First-principles data

BaPt2CuGa4 in R-3m / vdW-DF2 / density of states within about 0.4 eV of the Fermi energy: 0.425 states/eV per atom
RhMn3Te8 in R-3m / DFT-HSE06 / density of states within about 0.4 eV of the Fermi energy: 0.333 states/eV per atom / near-E_F spin polarization: 44.62 % / maximum local spin moment: 3.958 μ_B